Computed values

Compound & Symmetry & Case & Method & Remark & Result \\
\hline
abstraction reaction Al(C$_{2}$H$_{5}$)$_{3}$ + O → Al(C$_{2}$H$_{4}$)(C$_{2}$H$_{5}$)$_{2}$ + OH in the gas phase & - & - & transition-state theory with Eckart tunneling on ωB97M-V//ωB97X-D3(BJ) & in ωB97M-V at 300 °C it's limited by collisions, so only an upper bound; overstated, as the saddle lies below the reactants; the pair may be trapped as a complex & log₁₀ of the second-order rate constant (cm³ molecule⁻¹ s⁻¹) in the infinite-pressure limit at 100 °C -9.2; log₁₀ of the second-order rate constant (cm³ molecule⁻¹ s⁻¹) in the infinite-pressure limit at 200 °C -9.2; log₁₀ of the second-order rate constant (cm³ molecule⁻¹ s⁻¹) in the infinite-pressure limit at 300 °C -9.1; log₁₀ of the second-order rate constant (cm³ molecule⁻¹ s⁻¹) in the infinite-pressure limit at 400 °C -9.1 \\
amorphous ternary oxide containing gallium and zinc in a mole ratio of 1 to 1 & - & O atom (neighbours Ga at 1.81 Å (which has 4 O), Zn at 1.87 Å (3 O), Zn at 1.93 Å (4 O); 3.08 Å from the defect) at an O vacancy (charge +2; the missing O was bonded to 3 Ga; nearest metals Ga at 1.8 Å, Ga at 2.2 Å, Ga at 2.5 Å, Zn at 2.9 Å and Zn at 3.8 Å), 1 eV broadening, energy scale calibrated to ZnO's measured peak & LAK with a full core hole on r2SCAN geometries & not checked against measurements; a learned potential made the glass; includes a lasting rearrangement of the glass & peak absorption cross section at the oxygen K edge (1st peak out of 5) 0.90 Mb; oxygen K-edge photoabsorption cross section at peak 2 of 5 1.02 Mb; O K-edge absorption cross section at the 3rd of 5 peaks 0.51 Mb; maximum cross-section of the 4th of 5 peaks in the O K-edge absorption spectrum 0.49 Mb; maximum cross-section of the 5th of 5 peaks in the O K-edge absorption spectrum 0.43 Mb \\
diamond cubic Si & Fd-3m & Al on Si's site next to interstitial Cr, charge 0, C3v symmetry & HSE06 at r2SCAN's lattice & - & shortest Al–Si bond length at the defect (64-site supercell, single k-point) 2.350 angstrom \\
p(2×2) asymmetric-dimer reconstruction of clean Ge(100) & - & O atom (bonded to C, and to Ge of the surface) of intact adsorbed EtCOOH, coverage 0.78 per nm² & r2SCAN ΔSCF on r2SCAN+rVV10 geometries & not checked against measurements; less sure, as electrons probably drifted into a level that the hole pulls down & ΔE$_{B}$(O 1s) relative to gaseous CH3CH2COOH, O bonded to C -0.19 eV; final-state (screening) part of the O 1s shift (relative to O bonded to C in gaseous EtCOOH) -2.56 eV \\
hydroxyl-terminated α-Al$_{2}$O$_{3}$(0001) (bridging OH, 15.3 nm⁻²) & - & ordered monolayer of the aminosilane C15H35NOSi (O-H* + R-SiMe2(NMe2) → O-SiMe2R* + HNMe2, R = 11-hydroxyundecyl), 2.56 molecules per nm², 2 per cell & rev-vdW-DF2 & this kind of calculation missed its lab check; such tilts were far too large & mean polar angle of the tail axes w.r.t. the surface normal 58 degrees \\
an O vacancy near the interface of Al2O3 on In-terminated InP(001) & - & 0.1 Å into the amorphous Al2O3 from interface 1, the upper cation-terminated (001) face of InP against Al2O3, at a site bonded to 1 Al + 2 In & HISS & one site in one model; one charge is only metastable; includes a wider rearrangement of the stack; a charge may be bound only by the small cell; the same calculation in HSE06 missed its lab check & defect transition level (0/-1) above E$_{V}$ of InP 2.03 eV; defect transition level (-1/-2) above E$_{V}$ of InP 2.50 eV \\
an extra Ir atom in amorphous SiO2 of ordinary density, built by bond switching & - & charge -1, mean over cells' lowest sites & DFT (r2SCAN) & the glass is a bond-switching model & Bader charge on the Ir atom -0.79 e; total spin moment of the cell 0.0 Bohr magnetons \\
Al7BN8 & Cm & C on B's site, an ordered alloy & DD-RSH-CAM & a charge may not be stable; the carriers may be the host's own; this method missed its lab check & lower limit of the stable charge states -3 e \\
Mo(110) (clean surface) & - & C atom (bonded to H and 2 C, and to Mo of the surface; C-C 1.46 to 1.47 Å, C-surface Mo 2.45 Å) of intact adsorbed (benzene)(1,3-cyclohexadiene)ruthenium, coverage 0.89 per nm² & r2SCAN on r2SCAN+rVV10 geometries & partly dissociated, with a bond stretched by over 18% & net Bader charge of the carbon atom in the ground state -0.27 e; q$_{Bader}$(C) with the core hole (hole charge included) -1.22 e; core-hole-induced increase in the adsorbate's Bader electron count (overestimates CT) 0.87 \\
CNTi$_{2}$ & #141 & diffusion of Ti-site Cd via Ti vacancies, an ordered alloy & PBEsol on r2SCAN geometries & not checked against measurements; activation energies built on it missed their lab check & migration barrier in all three dimensions 4.31 eV; peak energy of the highest impurity–vacancy exchange step, measured from the most strongly bound impurity–vacancy pair 1.48 eV \\
an O vacancy near the interface of SiO2 on 4H-SiC(1-100) & - & 0.4 Å into the amorphous SiO2 from interface 1, at a site bonded to 2 Si, Fermi level at the VBM of 4H-SiC, against O2 molecules & DFT (r2SCAN) & one site in one model; its rebonding leaves an atom further out short of a bond; involves a charge that breaks a bond of the interface's own; not checked against measurements & defect formation energy in charge state -1 7.57 eV; defect formation energy in charge state -2 10.41 eV \\
Si(110)–SiO$_{2}$ interface & - & Si atom (bonded to 1 P at 2.34 Å and 3 Si at 2.35 to 2.40 Å; bonded to the added P; 0.8 Å into the Si from the interface) at a Si dangling bond (backed by two O and one Si) with P in place of the Si (charge 0; 1.5 Å into the amorphous SiO2 from the interface) in a stack & r2SCAN ΔSCF on HSE06 geometries & atoms' shifts narrowly missed their lab check; one small model of the interface; the frozen core made Si's shifts 12% too large in test molecules & change in the same atom's Si 2p binding energy on introducing the defect 0.07 eV \\
the aqueous cleavage of the Sc-O bond of Sc(OH)2(H2O)-OSc(OH)2(H2O) (a cluster model of Sc2O3) by HCl & - & 3 further explicit waters, etchant at 1 mol/L, its parts already together, a path on which the metal first binds the new group & PBE0-D3(BJ)/SMD//B3LYP-D4 & this method missed its lab check; includes the metal's uptake of water; the metal may hold too few waters; forms with a further bridge, which can be much lower, were left out & Gibbs energy change ΔG for forming the prereaction complex from the separated reactants at 25 °C -104.7 kJ mol⁻¹; G$_{rel}$(TS2) at 25 °C (Sc–O bond rupture, isolated reactants = 0) -69.0 kJ mol⁻¹ \\
C & #227 & defect pair of S at a substitutional site and O at a substitutional site, charge +1, spin 1/2, about Cs symmetry & r2SCAN on HSE06 geometries & - & total spin-up minus spin-down population of the C atoms 0.90 electrons; total spin-up minus spin-down population of the O atoms 0.08 electrons; total spin-up minus spin-down population of the S atoms 0.02 electrons \\
α-cristobalite SiO$_{2}$(101) terminated by 4.9 non-geminal single silanol groups per nm² & - & reaction O-Ta(NMe2)4* + NH3 → O-Ta(NH2)(NMe2)3* + HNMe2 (co-reactant's ligand exchange; following O-H* + Ta(NMe2)5 → O-Ta(NMe2)4* + HNMe2; the grafted Ta is bonded to one O of the surface), 1.63 nm² cell & ωB97M-V//r2SCAN+rVV10 & r2SCAN+rVV10 missed its lab check on barriers; a barrierless path may exist; a lower path may exist; the saddle may be that of another motion & energy barrier measured from the adsorbed state 0.48 eV; apparent barrier referenced to separated reactants -0.12 eV; reverse barrier from an intermediate 0.83 eV; max(E$_{j}$ − E$_{i}$) over all states i and later states j of the reaction path, including the desorbed state 1.20 eV \\
amorphous InGaZnO4 with 6.9 OH per nm² & - & O atom (in Cl2HOSi; bonded to H and Si; donating an H bond to O) of the adsorbed product of the step O-SiCl3* + H2O → O-SiCl2(OH)* + HCl (earlier: SiCl4 binds at O-H and loses Cl as HCl), coverage 0.86 per nm² & PBEsol ΔSCF on r2SCAN+rVV10 geometries & its lab check passed, but had no case like this; one small patch, and a learned potential made the glass; the surface is metastable, as it has a lower form; the product may have lower forms & binding energy E$_{b}$ of the oxygen 1s level with respect to the vacuum level of the surface without adsorbates (calibrated to one measured line) 536.77 eV; O 1s chemical shift referenced to the substrate's own O 1s line 2.12 eV \\
rutile SnO2 & P42/mnm & Cd on Sn's site, charge -1, spin 1/2, about C2h symmetry, nucleus: Sn with 6 O at 2.06 to 2.07 Å, 4.21 Å from the atom with the most spin, mean of 4 alike & hybrid DFT (HSE06) & - & integrated spin magnetization in the atom's Voronoi volume 0.000 electrons \\
bare 4H-SiC(11-20) & - & O atom (in C2H5O; bonded to C, and to Si of the surface) of reacted EtOH (split into C2H5O (on Si) and H (on C)), coverage 0.93 per nm² & r2SCAN ΔSCF on r2SCAN+rVV10 geometries & other products may be lower & binding energy E$_{b}$ of the oxygen 1s level with respect to the vacuum level of the surface without adsorbates (calibrated to one measured line) 536.50 eV \\
an O vacancy near the interface of amorphous ZrO2 on amorphous Al2O3 & - & 2.0 Å into the amorphous ZrO2 from interface 1, at a site bonded to 3 Zr & hybrid DFT (HSE06) & one site in one model; the glass itself may hold the carrier; the defect moves or rebonds away from this site; not converged with the cell's size; a lower structure may be missing; this method missed its lab check; includes rebonding & mass-weighted atomic displacement on charge capture or emission, ΔQ (+2/0) 17.1 amu^½ Å \\
the gas-phase ligand exchange RhCl(CO)2 + Ga(CH3)3 → Rh(CH3)(CO)2 + Ga(CH3)2Cl & - & - & CCSD(T)//ωB97X-D3(BJ) & not checked against measurements & enthalpy change from reactants to products at 298 K -8.3 kJ mol⁻¹ \\
uncoated NiAl(110) substrate & - & ordered monolayer of the carboxylic acid C7HF5O2 (R-COOH → RCOO* + ½ H2, R = pentafluorophenyl) & r2SCAN+rVV10 on rev-vdW-DF2 geometries & this kind of calculation missed its lab check & coverage Γ of lowest E per molecule (tested at 2.89, 3.46 and 4.33) 4.33 molecules/nm² \\
wurtzite AlN & P63mc & Ge on Al's site next to O on N's site, charge +1, spin 1/2, about Cs symmetry & PBEsol on HSE06 geometries & this charge is never the stable one & total spin-up minus spin-down population of the Al atoms 0.09 electrons; total spin-up minus spin-down population of the Ge atoms 0.40 electrons; total spin-up minus spin-down population of the N atoms 0.35 electrons; total spin-up minus spin-down population of the O atoms 0.17 electrons \\
antiparallel bilayer CdBr$_{2}$ sliding from AbC AcB to AbC BaC stacking & - & sites lettered from the bottom, anions in capitals & rev-vdW-DF2 & not checked against measurements & lattice constant (fixed at the monolayer value) 3.980 angstrom; electrostatic potential step change (top − bottom, in vacuum) -6.2 mV; switchable 2D polarization (half the absolute change in out-of-plane dipole moment per unit area) 0.028 pC/m; monolayer 2D elastic constant C11 29.0 N/m; monolayer 2D elastic constant C12 9.5 N/m \\
BCl$_{3}$ adsorbate on c(2×2) Cl/Cu(100), 0.5 ML Cl at fourfold hollows & - & coverage 0.99 per nm², intact & r2SCAN+rVV10 & - & Bader charge on the adsorbate (net, positive for electron loss) 0.00 e; Δφ upon adsorption 0.02 eV \\
hydrogen interstitial near the heterointerface of an amorphous La$_{2}$O$_{3}$ film on amorphous HfO$_{2}$ & - & 6.3 Å into the amorphous La2O3 from interface 2, bonded to 1 O at charge +1, bonded to 4 La at charge -1 & hybrid DFT (HSE06) & one site in one model; a metastable level; the H stays a proton, with its electrons on the stack's own atoms; its depth differs with its charge; this method missed its lab check & thermodynamic transition level ε(0/-1) relative to the valence band maximum of amorphous La$_{2}$O$_{3}$ 2.24 eV; E$_{C}$ − E$_{t}$ (0/-1, a-La$_{2}$O$_{3}$) 2.49 eV; thermodynamic transition level ε(0/-1) relative to the valence band maximum of amorphous HfO$_{2}$ 2.94 eV; E$_{C}$ − E$_{t}$ (0/-1, a-HfO$_{2}$) 2.61 eV \\
IrAl (CsCl prototype), Σ3 (112)[1$\bar{1}$0] symmetric tilt grain boundary, Zn on Al site & - & one solute atom per 0.88 nm² & DFT (r2SCAN) & not checked against measurements & segregation energy at the most stable site, relative to a substitutional site in bulk IrAl (negative = favorable segregation) -0.04 eV \\
wurtzite GaN & P63mc & As on N's site next to Fe on Ga's site, charge +2, spin 5/2, about Cs symmetry, nucleus: Ga with 4 N at 1.95 to 1.96 Å, 5.81 Å from the atom with the most spin & r2SCAN on HSE06 geometries & a state with opposed spins is lower; not HSE06's ground state; not a gapped ground state in this method & ⁶⁹Ga nuclear quadrupole coupling eQV_zz/h 3.59 MHz; integrated spin magnetization in the atom's Voronoi volume 0.000 electrons \\
HfO$_{2}$ & #29 & defect pair of O-site N and Hf-site La, in its lowest form at each charge & DFT (r2SCAN) & not checked against measurements & (2+/1+) thermodynamic transition level above the valence band edge 0.87 eV; ∂(ε(+2/+1) − E$_{VBM}$)/∂P -1 meV/GPa; pressure coefficient of the energy separation from the (+2/+1) level up to the CBM 12 meV/GPa \\
the aqueous equilibrium [Hf(OH)4(H2O)2] + C6H9NO6 ⇌ [Hf(C6H6NO6)(OH)(H2O)3] + 2 H2O & - & ligand, in any protonation state: nitrilotriacetate & ωB97M-V/C-PCM//B3LYP-D4 with no outer waters & not checked against measurements, and ωB97M-V/SMD's mean absolute error on binding constants is 9.3 log units & common logarithm of the reaction equilibrium constant at 25 °C 23.8 \\
inward diffusive transport of F at the mixed Co–Si termination of CoSi$_{2}$(110) & - & the most weakly bound atom of an adsorbed layer of 9.9 F atoms/nm² (8 per cell), with the others left on the surface, from its most stable site on the surface to that up to 2.15 Å deep & RPBE on rescaled rev-vdW-DF2 geometries & not checked against measurements; the shallow and deep sites lie at nearly one depth; the layer reconstructs the surface, and other reconstructions may be lower; metastable, as a structure with a displaced host atom lies lower; the saddle leads to a state with another adatom moved & ZPE-uncorrected overall barrier 3.41 eV \\
In-Ga-Zn oxide (amorphous, 2:3:1 metal atomic ratio) & - & O atom (bonded to 2 Ga and 1 Zn at 1.84 to 2.01 Å), defect-free, quenched sample 3 & HSE06 on r2SCAN geometries & such values missed their lab check; a learned potential made the glass & ¹⁷O quadrupole coupling C_Q (eQV_zz/h) 4.91 MHz \\
Ge dangling bond (backed by two O and one Ge) with P in place of the Ge near the interface of GeO2 on Ge(001) (model 2) & - & 1.2 Å into the amorphous GeO2 from interface 1 & HISS & one site in one model; a metastable level in HSE06; the defect moves or rebonds away from this site; its depth differs with its charge; the same calculation in HSE06 missed its lab check & energy of the +2/+1 charge transition level above the valence-band maximum of germanium 0.53 eV \\